## gaseous Ti(SiH3)Cl3, name: trichloro(silyl)titanium
ωB97M-V//ωB97X-D3(BJ) results
Ti 3d character of the excess-electron orbital in the relaxed anion: 81 %
Cl 3p character of the excess-electron orbital in the relaxed anion: 12 %
excess-electron orbital weight outside the occupied free-atom shells (relaxed anion): 6 %
r.m.s. radius of the attached electron's orbital in the geometry-optimised anion: 1.3 angstrom

## gaseous TiF3, name: titanium trifluoride
ωB97M-V//ωB97X-D3(BJ) results
Ti 3d character of the excess-electron orbital in the relaxed anion: 66 %
Ti 4s character of the excess-electron orbital in the relaxed anion: 31 %
r.m.s. radius of the attached electron's orbital in the geometry-optimised anion: 1.6 angstrom

## gaseous TiCl4(PMe3), name: tetrachloro(trimethylphosphine)titanium
ωB97M-V//ωB97X-D3(BJ) results
Ti 3d character of the excess-electron orbital in the relaxed anion: 77 %
Cl 3p character of the excess-electron orbital in the relaxed anion: 16 %
excess-electron orbital weight outside the occupied free-atom shells (relaxed anion): 7 %
r.m.s. radius of the attached electron's orbital in the geometry-optimised anion: 1.3 angstrom

## gaseous TiCl3(NEtMe), name: trichloro(ethylmethylamido)titanium
ωB97M-V//ωB97X-D3(BJ) results
Ti 3d character of the excess-electron orbital in the relaxed anion: 80 %
Cl 3p character of the excess-electron orbital in the relaxed anion: 12 %
excess-electron orbital weight outside the occupied free-atom shells (relaxed anion): 8 %
r.m.s. radius of the attached electron's orbital in the geometry-optimised anion: 1.3 angstrom

## gaseous Ti(OEt)4, name: tetraethoxotitanium
ωB97M-V//ωB97X-D3(BJ) results
Ti 3d character of the excess-electron orbital in the relaxed anion: 81 %
O 2p character of the excess-electron orbital in the relaxed anion: 8 %
excess-electron orbital weight outside the occupied free-atom shells (relaxed anion): 8 %
r.m.s. radius of the attached electron's orbital in the geometry-optimised anion: 1.2 angstrom

## gaseous TiCl2Br, name: bromodichlorotitanium
ωB97M-V//ωB97X-D3(BJ) results
Ti 3d character of the excess-electron orbital in the relaxed anion: 84 %
Br 4p character of the excess-electron orbital in the relaxed anion: 6 %
Cl 3p character of the excess-electron orbital in the relaxed anion: 4 %
excess-electron orbital weight outside the occupied free-atom shells (relaxed anion): 6 %
r.m.s. radius of the attached electron's orbital in the geometry-optimised anion: 1.2 angstrom

## gaseous TiCp2Cl, name: chlorobis(cyclopentadienyl)titanium
ωB97M-V//ωB97X-D3(BJ) results
Ti 3d character of the excess-electron orbital in the relaxed anion: 77 %
C 2p character of the excess-electron orbital in the relaxed anion: 14 %
Cl 3p character of the excess-electron orbital in the relaxed anion: 5 %
r.m.s. radius of the attached electron's orbital in the geometry-optimised anion: 1.5 angstrom

## gaseous TiCl3(OAc), name: (acetato)trichlorotitanium
ωB97M-V//ωB97X-D3(BJ) results
Ti 3d character of the excess-electron orbital in the relaxed anion: 75 %
Cl 3p character of the excess-electron orbital in the relaxed anion: 15 %
excess-electron orbital weight outside the occupied free-atom shells (relaxed anion): 8 %
r.m.s. radius of the attached electron's orbital in the geometry-optimised anion: 1.3 angstrom

## gaseous TiCl3(OtBu), name: (tert-butoxo)trichlorotitanium
ωB97M-V//ωB97X-D3(BJ) results
Ti 3d character of the excess-electron orbital in the relaxed anion: 73 %
Cl 3p character of the excess-electron orbital in the relaxed anion: 15 %
excess-electron orbital weight outside the occupied free-atom shells (relaxed anion): 9 %
r.m.s. radius of the attached electron's orbital in the geometry-optimised anion: 1.3 angstrom

## gaseous Ti(NH2)(NMe2)2, name: amidobis(dimethylamido)titanium
ωB97M-V//ωB97X-D3(BJ) results
remark: a ground state's spin is unsure; the ion is at best metastable
Ti 3d character of the excess-electron orbital in the relaxed anion: 72 %
Ti 4s character of the excess-electron orbital in the relaxed anion: 13 %
excess-electron orbital weight outside the occupied free-atom shells (relaxed anion): 9 %
r.m.s. radius of the attached electron's orbital in the geometry-optimised anion: 1.7 angstrom

## gaseous Ti(NHMe)4, name: tetrakis(methylamido)titanium
ωB97M-V//ωB97X-D3(BJ) results
Ti 3d character of the excess-electron orbital in the relaxed anion: 89 %
H 1s character of the excess-electron orbital in the relaxed anion: 4 %
excess-electron orbital weight outside the occupied free-atom shells (relaxed anion): 5 %
r.m.s. radius of the attached electron's orbital in the geometry-optimised anion: 1.2 angstrom

## gaseous Ti(CF3)Cl3, name: trichloro(trifluoromethyl)titanium
ωB97M-V//ωB97X-D3(BJ) results
Ti 3d character of the excess-electron orbital in the relaxed anion: 78 %
Cl 3p character of the excess-electron orbital in the relaxed anion: 14 %
excess-electron orbital weight outside the occupied free-atom shells (relaxed anion): 7 %
r.m.s. radius of the attached electron's orbital in the geometry-optimised anion: 1.2 angstrom

## gaseous TiO(OH), name: hydroxooxotitanium
ωB97M-V//ωB97X-D3(BJ) results
remark: a ground state's spin is unsure
Ti 3d character of the excess-electron orbital in the relaxed anion: 84 %
excess-electron orbital weight outside the occupied free-atom shells (relaxed anion): 10 %
r.m.s. radius of the attached electron's orbital in the geometry-optimised anion: 1.3 angstrom

## gaseous Ti(tBu)Cl3, name: (tert-butyl)trichlorotitanium
ωB97M-V//ωB97X-D3(BJ) results
Ti 3d character of the excess-electron orbital in the relaxed anion: 80 %
Cl 3p character of the excess-electron orbital in the relaxed anion: 12 %
excess-electron orbital weight outside the occupied free-atom shells (relaxed anion): 7 %
r.m.s. radius of the attached electron's orbital in the geometry-optimised anion: 1.2 angstrom

## gaseous TiCl3(NHtBu), name: (tert-butylamido)trichlorotitanium
ωB97M-V//ωB97X-D3(BJ) results
Ti 3d character of the excess-electron orbital in the relaxed anion: 78 %
Cl 3p character of the excess-electron orbital in the relaxed anion: 12 %
excess-electron orbital weight outside the occupied free-atom shells (relaxed anion): 8 %
r.m.s. radius of the attached electron's orbital in the geometry-optimised anion: 1.3 angstrom

## gaseous TiCp2Cl2, name: dichlorobis(cyclopentadienyl)titanium
ωB97M-V//ωB97X-D3(BJ) results
Ti 3d character of the excess-electron orbital in the relaxed anion: 79 %
Cl 3p character of the excess-electron orbital in the relaxed anion: 10 %
C 2p character of the excess-electron orbital in the relaxed anion: 5 %
excess-electron orbital weight outside the occupied free-atom shells (relaxed anion): 5 %
r.m.s. radius of the attached electron's orbital in the geometry-optimised anion: 1.4 angstrom